DFT results

HSE06 ΔSCF predicts that an In atom (bonded to 5 O at 2.04 to 2.23 Å; 6.5 Å into the amorphous InGaZnO4 from the interface) in a stack of Al2O3 on InGaZnO4 (both amorphous) (remark: atoms' shifts narrowly missed their lab check; one small model of the interface) has an In 3d chemical shift from the average binding energy in the bulk-like region of the amorphous InGaZnO4 of 0.29 eV. hybrid DFT (HSE06) predicts that Sb on Si's site in Si2N2O in Cmc21 (charge 0, spin 1/2, about C1 symmetry) has a total spin population on the N atoms of 0.35 electrons, a total spin population on the O atoms of 0.25 electrons, a total spin population on the Sb atoms of 0.38 electrons and a total spin population on the Si atoms of 0.03 electrons. PBE0-D3(BJ)//ωB97X-D3(BJ) predicts that the gas-phase ion-pair formation e⁻ + Co(CO)(NO)(SMe2) → Co(CO)(NO)⁻ + Me2S⁺ + e⁻ (remark: not checked against measurements) has an Eth (thermochemical, 0 K) of 8.17 eV. DFT (PBEsol) gives Al/Cl co-substituted rutile TiO2 (1 Ti-site Al and 1 O-site Cl per 16 f.u.) (lowest-energy configuration found, relaxed to zero stress, space group Cm, parent rutile axes with a ≤ b) (remark: not checked against measurements; the rutile cell can't hold a distortion that may lower it) a cell length a of 4.631 Å, a length of lattice vector b of 4.631 Å, a c-axis lattice constant of 2.944 Å, a cell volume per formula unit of 31.55 Å³ and a maximum absolute deviation of the lattice angles α, β, γ from 90° of 1.8 °. PBE0-D3(BJ)//ωB97X-D3(BJ) predicts that the reaction SnF2(NH2)2(g) + e⁻ → SnF2(NH2)(g) + NH2⁻(g) (remark: not checked against measurements) has an Eth (thermochemical, 0 K) of 2.39 eV. DFT (r2SCAN) predicts that Cl on the Al site at the coincidence interface between NiAl(110) and O-terminated α-quartz SiO2(0001) (Al replaced by a solute atom 0.3 Å from the interface, coverage one solute per 1.74 nm², 15 and 8 surface cells matched, relative rotation 30°, SiO2 strained 2.9% and 0.8%) (remark: not checked against measurements; an idealized interface, with no sites tried inside the SiO2; the partner has distorted; a lower, rearranged form isn't counted; the solute relaxes over 1 Å off that site) has a segregation energy E_seg (zero: solute substituting in bulk NiAl, negative: bound) of -3.87 eV. rev-vdW-DF2 gives an antiparallel bilayer of GaS in AbbA CbbC stacking (stacking written from the bottom layer up, anion sites capitalized) (remark: not checked against measurements; sensitive to the choice of valence shells) an energy relative to AbbA BaaB stacking of -0.61 meV per unit cell and a vertical distance between the nearest atomic planes of adjacent layers of 3.101 Å. DFT (PBEsol) gives Rh self-diffusion along the coherent interface of Rh(111) with Ru(0001) (1:1 surface unit cells, twist angle 0°, in-plane strain in Ru of -0.6% and -0.6%) (remark: the same calculation in r2SCAN missed its lab check; an idealized interface) a Q ∥ [-101] (incl. any defect formation) of 4.00 eV, a Q ∥ [1-21] (incl. any defect formation) of 4.00 eV and an activation energy difference relative to bulk diffusion, along the easiest direction of -0.08 eV.